Simulation summary

With r2SCAN, we obtain for triclinic MnV$_{2}$TeO$_{7}$ in P$\bar{1}$ a modulus of rigidity of 37 GPa and a Young modulus of 94 GPa.

With derived from AMSET without the carriers' screening of phonons (r2SCAN's bands fitted to HSE06's, with spin-orbit coupling), and from the phonons' Boltzmann equation (r2SCAN), we obtain for tetragonal Be$_{2}$PbGeAs$_{4}$ in I$\bar{4}$ a figure of merit zT at 900 K and optimal electron doping, with κ$_{l}$ scaled from its 300 K value of 0.338.

Calculations on hexagonal Ca$_{3}$GaN$_{3}$ in P6$_{3}$/m with r2SCAN yield an ion-clamped dielectric constant (r²SCAN) of 5.83.

Calculations on trigonal ScTi$_{2}$N$_{3}$ in P$\bar{3}$m1 with a learned potential, harmonic, on a structure that the potential relaxed and DFT didn't yield a lowest Γ-point optical phonon frequency from a machine-learned potential (negative if imaginary) of 210 cm⁻¹, a MLIP highest zone-center phonon frequency without the non-analytical correction of 621 cm⁻¹, a lowest cell-doubling zone-boundary phonon frequency (MLIP, imaginary modes shown as negative) of 131 cm⁻¹, a MLIP minimum phonon frequency ω$_{min}$ (negative if imaginary, otherwise 0) of 0 cm⁻¹, a highest phonon wavenumber calculated with a machine-learning force field of 656 cm⁻¹ and an average phonon frequency from a machine-learning interatomic potential of 414 cm⁻¹.

With r2SCAN, we obtain for orthorhombic Sc$_{3}$AlC$_{4}$ in Immm an electron–phonon coupling constant times mean square phonon energy (r2SCAN, including any spin–orbit correction) of 906 meV² and a r2SCAN logarithmically averaged phonon energy ħω_log, with the spin-orbit coupling correction if any of 44.7 meV.

With TASK, we obtain for tetragonal ZnIn$_{2}$SnP$_{4}$ in I$\bar{4}$2m a calculated offset of the lowest direct gap above the band gap from the TASK meta-GGA of 0.00 eV.

Calculations on HgZn2Se3 in Cc with r2SCAN's bands fitted to HSE06's (with spin-orbit coupling) yield a HSE06 band gap of the underlying bands, including spin–orbit coupling of 1.32 eV.

Calculations on orthorhombic Li$_{5}$CuAl$_{2}$ in Pbam with anisotropic Eliashberg theory in r2SCAN yield a T$_{c}$ (anisotropic Eliashberg, r2SCAN, any SOC correction included) of 1.3 K.